DFT results

compound & symmetry & system & functional & remark & Bader charge of the Ce atom (defect charge +1) [e] & Bader charge of the Ce atom (defect charge -1) [e] \\
\hline
GeSi3 & P-4m2, #115 & cerium atom occupying a germanium lattice site, an ordered alloy & r2SCAN & may be far off, from a poor partition & 1.36 & 1.45 \\